Computed values

compound	space group	system	method	result
ZrCa2O4	Pbam	(010) surface plane, d_slab = 4.9 Å	HSE06	mean nearest-neighbour distance 2.103 Å; vertical distance between the film's topmost and bottommost nuclei 3.529 Å; minimum interatomic distance 2.058 Å
La5Ga2Sn	I4/mcm	neutral Ga-on-La antisite (14-fold site), 32-atom cell, from the pure elements	PBEsol	defect formation energy 0.2 eV